Computed values

Compound, Space group, System, Method, Result
MgZnLa2Sn2, Immm, -, r2SCAN meta-GGA, volume 28 Å³ per atom
In4AsSb3, I222, -, optB88-vdW, computed band gap 0.0 eV
N6NbTiZr4, Amm2, -, r2SCAN meta-GGA, density 7.149 g/cm³; mean distance to the nearest neighbour 2.228 Å; lattice constant a 5.445 Å; lattice constant b 3.111 Å; lattice constant c 16.17 Å; mean distance from the Nb site to its 6 nearest neighbours 2.220 Å
Al3Nb4, I4/mmm, (001)-plane biaxial strain: +3%, r²SCAN+rVV10, density of states within about 0.2 eV of the Fermi level 0.858 states/eV per atom